Formula & Symmetry & Method & Result \\
\hline
Sr2Ag2TeSF2 & P4mm & r2SCAN & average partial charge on silver by Bader partitioning 0.22 e; average partial charge on strontium by Bader partitioning 1.63 e; average partial charge on tellurium by Bader partitioning -0.88 e; average partial charge on sulfur by Bader partitioning -1.09 e; average partial charge on fluorine by Bader partitioning -0.87 e \\
ZnRh$_{3}$O$_{6}$ (zinc rhodium oxide) & Cmmm & r2SCAN & average partial charge on zinc by Bader partitioning 1.37 e; average partial charge on rhodium by Bader partitioning 1.46 e; average partial charge on oxygen by Bader partitioning -0.96 e \\
intermetallic TaVMo & P4/nmm & r2SCAN & average partial charge on tantalum by Bader partitioning 0.27 e; average partial charge on vanadium by Bader partitioning 0.47 e; average partial charge on molybdenum by Bader partitioning -0.73 e \\
Zr3Zn2Al4 & C2/m & r2SCAN & average partial charge on zirconium by Bader partitioning 1.17 e; average partial charge on zinc by Bader partitioning -1.51 e; average partial charge on aluminum by Bader partitioning -0.13 e \\
Rb$_{3}$PtH$_{5}$ (rubidium platinum hydride) & P4/mbm & r2SCAN & average partial charge on rubidium by Bader partitioning 0.80 e; average partial charge on platinum by Bader partitioning -0.22 e; average partial charge on hydrogen by Bader partitioning -0.44 e \\
intermetallic TiRh$_{2}$Au & P4/mmm & r2SCAN & average partial charge on titanium by Bader partitioning 1.59 e; average partial charge on rhodium by Bader partitioning -0.44 e; average partial charge on gold by Bader partitioning -0.71 e \\
CsReBrCl3 & Ama2 & r²SCAN+rVV10 & average partial charge on cesium by Bader partitioning 0.88 e; average partial charge on rhenium by Bader partitioning 1.25 e; average partial charge on bromine by Bader partitioning -0.37 e; average partial charge on chlorine by Bader partitioning -0.58 e \\
cubic Laves phase Rh$_{2}$Sr & - & r2SCAN & average partial charge on strontium by Bader partitioning 1.29 e; average partial charge on rhodium by Bader partitioning -0.64 e \\
Ra$_{2}$LaPtO$_{6}$ (radium lanthanum platinum oxide) & Fm-3m & r2SCAN & average partial charge on radium by Bader partitioning 1.62 e; average partial charge on lanthanum by Bader partitioning 2.06 e; average partial charge on platinum by Bader partitioning 1.81 e; average partial charge on oxygen by Bader partitioning -1.18 e \\
Cs$_{2}$KAuO$_{2}$ (cesium potassium gold oxide) & P4$_{2}$/mnm & r²SCAN+rVV10 & average partial charge on cesium by Bader partitioning 0.76 e; average partial charge on potassium by Bader partitioning 0.83 e; average partial charge on gold by Bader partitioning 0.09 e; average partial charge on oxygen by Bader partitioning -1.23 e \\
Sr$_{2}$CuF$_{8}$ (strontium copper fluoride) & C2/m & r2SCAN & average partial charge on strontium by Bader partitioning 1.75 e; average partial charge on copper by Bader partitioning 1.69 e; average partial charge on fluorine by Bader partitioning -0.65 e \\
intermetallic HfFe$_{4}$Ni$_{15}$ & P4/mmm & r2SCAN & average partial charge on hafnium by Bader partitioning 1.58 e; average partial charge on iron by Bader partitioning 0.53 e; average partial charge on nickel by Bader partitioning -0.25 e \\
intermetallic Li$_{2}$Mg$_{8}$Ni & C2/m & r2SCAN & average partial charge on lithium by Bader partitioning 0.83 e; average partial charge on magnesium by Bader partitioning 0.38 e; average partial charge on nickel by Bader partitioning -4.70 e \\
Y2ScMgC & P4/mmm & r2SCAN & average partial charge on yttrium by Bader partitioning 1.38 e; average partial charge on scandium by Bader partitioning 1.32 e; average partial charge on magnesium by Bader partitioning -1.59 e; average partial charge on carbon by Bader partitioning -2.49 e \\
La$_{2}$Rh$_{6}$As$_{3}$ (lanthanum rhodium arsenide) & P-62m & r2SCAN & average partial charge on lanthanum by Bader partitioning 1.58 e; average partial charge on rhodium by Bader partitioning -0.33 e; average partial charge on arsenic by Bader partitioning -0.39 e \\
intermetallic MgTi$_{2}$Ni$_{3}$ & P4/mmm & r2SCAN & average partial charge on magnesium by Bader partitioning 1.54 e; average partial charge on titanium by Bader partitioning 1.36 e; average partial charge on nickel by Bader partitioning -1.42 e \\
Lu$_{3}$Be$_{2}$Si$_{4}$ (lutetium beryllium silicide) & C2/m & r2SCAN & average partial charge on lutetium by Bader partitioning 1.56 e; average partial charge on beryllium by Bader partitioning 1.24 e; average partial charge on silicon by Bader partitioning -1.79 e \\
Cd$_{2}$La$_{3}$Sb$_{3}$O$_{14}$ & R-3m & r2SCAN & average partial charge on lanthanum by Bader partitioning 2.20 e; average partial charge on cadmium by Bader partitioning 1.35 e; average partial charge on antimony by Bader partitioning 3.07 e; average partial charge on oxygen by Bader partitioning -1.32 e \\
intermetallic LaNi$_{5}$Al$_{7}$ & Imm2 & r2SCAN & average partial charge on lanthanum by Bader partitioning 1.22 e; average partial charge on nickel by Bader partitioning -1.62 e; average partial charge on aluminum by Bader partitioning 0.98 e \\
intermetallic CuInGa & P4$_{2}$/mmc & r2SCAN & average partial charge on copper by Bader partitioning -0.46 e; average partial charge on indium by Bader partitioning 0.34 e; average partial charge on gallium by Bader partitioning 0.11 e \\
intermetallic HfRu$_{4}$Al$_{3}$ & Pmmm & r2SCAN & average partial charge on hafnium by Bader partitioning 1.59 e; average partial charge on ruthenium by Bader partitioning -1.84 e; average partial charge on aluminum by Bader partitioning 1.93 e \\
Tl$_{5}$Rh$_{2}$Cl$_{12}$ (thallium rhodium chloride) & C2/m & r²SCAN+rVV10 & average partial charge on thallium by Bader partitioning 0.84 e; average partial charge on rhodium by Bader partitioning 0.97 e; average partial charge on chlorine by Bader partitioning -0.51 e \\
Cu2HgSnTeS3 & Cm & r2SCAN & average partial charge on copper by Bader partitioning 0.48 e; average partial charge on mercury by Bader partitioning 0.44 e; average partial charge on tin by Bader partitioning 1.30 e; average partial charge on tellurium by Bader partitioning -0.30 e; average partial charge on sulfur by Bader partitioning -0.80 e \\
C$_{3}$H$_{9}$Cl$_{2}$N$_{5}$ & P-1 & r²SCAN+rVV10 & average partial charge on carbon by Bader partitioning 0.71 e; average partial charge on hydrogen by Bader partitioning 0.45 e; average partial charge on nitrogen by Bader partitioning -0.94 e; average partial charge on chlorine by Bader partitioning -0.75 e \\